DFT results

Within PET-OMAD-S (machine-learned potential), rhombohedral CdAlPS (R3m, #160) is found to have a formation energy of -0.62 eV per atom.
Within GAM, CdHg3S2TeSe (Imm2) (Imm2 order with 100% unlike pairs) (remark: doubtful: it includes the strain energy of another functional's geometry) is found to have a formation energy of -0.08 eV per atom.
Cu6BiSn (P-6m2) was studied in LAK (remark: doubtful: it includes the strain energy of another functional's geometry), where its formation energy equals 0.20 eV per atom.
Within r2SCAN meta-GGA, orthorhombic Ni$_{2}$Ru$_{3}$ (Immm, #71) is found to have a formation energy of 0.16 eV per atom.
Within PET-OMat-S (machine-learned potential), tetragonal LiGaSe$_{2}$ (P4/nmm, #129) (0% unlike-species pairs, Pccm ordering) (remark: doubtful: it includes the strain energy of another functional's geometry) is found to have a formation energy of -0.50 eV per atom.
Within r2SCAN meta-GGA, Ag2TiSe3 (Cmc21) (remark: doubtful: it includes the strain energy of another functional's geometry) is found to have a formation energy of -0.62 eV per atom.
monoclinic Fe$_{2}$Co$_{2}$Al$_{7}$ (C2/m, #12) was studied in BEEF-vdW (remark: doubtful), where its formation energy equals -0.37 eV per atom.
trigonal NiGeS$_{3}$ (P-31m, #162) was studied in HSE06 hybrid DFT (remark: doubtful: it includes the strain energy of another functional's geometry), where its formation energy equals -0.28 eV per atom.
Within optB88-vdW, rhombohedral NiMn$_{2}$TiO$_{6}$ (R3, #146) (remark: doubtful: it includes the strain energy of another functional's geometry) is found to have a formation energy of -2.25 eV per atom.
Within rev-vdW-DF2, trigonal WMo$_{2}$O$_{8}$ (P-3m1, #164) is found to have a formation energy of -2.09 eV per atom.
hexagonal Lu$_{3}$InN$_{2}$ (P6$_{3}$/mmc, #194) was studied in DFT (PBEsol), where its formation energy equals -1.45 eV per atom.
ZrNi2Zn3 (P6/mmm) was studied in r2SCAN meta-GGA, where its formation energy equals -0.36 eV per atom.
Within HSE06 hybrid DFT, triclinic LiCdInTe$_{2}$Se (P1, #1) (56% unlike-species pairs, P1 ordering) is found to have a formation energy of -0.77 eV per atom.
monoclinic MgLi$_{2}$SiS$_{2}$Se$_{2}$ (Pm, #6) (50% unlike-species pairs, Pm ordering) was studied in DFT-LDA (remark: doubtful: it includes the strain energy of another functional's geometry), where its formation energy equals -1.10 eV per atom.
Within r2SCAN meta-GGA, monoclinic Co$_{2}$Pt$_{3}$ (C2/m, #12) (remark: doubtful: it includes the strain energy of another functional's geometry) is found to have a formation energy of -0.10 eV per atom.
trigonal Y$_{2}$Pd$_{4}$In$_{3}$ (P-3m1, #164) was studied in DFT (PBEsol), where its formation energy equals -0.74 eV per atom.
Pt2Ti3Si4 (P3m1) was studied in PET-OMat-S (machine-learned potential), where its formation energy equals -0.49 eV per atom.
Within MACE-MPA-0 (machine-learned potential), K2TaNbO6 (Imm2) is found to have a formation energy of -2.71 eV per atom.
Within HSE06 hybrid DFT, Ba2CoAgN2 (Pmmm) is found to have a formation energy of -0.33 eV per atom.
monoclinic Ca$_{2}$Pt$_{2}$GaSn$_{3}$ (Cm, #8) was studied in PET-OMAD-S (machine-learned potential), where its formation energy equals -0.79 eV per atom.
monoclinic Ta$_{2}$CoNiSi$_{4}$ (Pm, #6) was studied in DFT (PBEsol), where its formation energy equals -0.48 eV per atom.
monoclinic SrCd$_{2}$H$_{6}$ (C2/m, #12) was studied in r2SCAN meta-GGA, where its formation energy equals -0.04 eV per atom.
tetragonal HfTaW$_{2}$Ge$_{2}$ (P4mm, #99) was studied in HSE06 hybrid DFT, where its formation energy equals -0.22 eV per atom.
monoclinic Fe$_{3}$MnNi$_{8}$ (C2/m, #12) was studied in DFT (PBEsol), where its formation energy equals -0.04 eV per atom.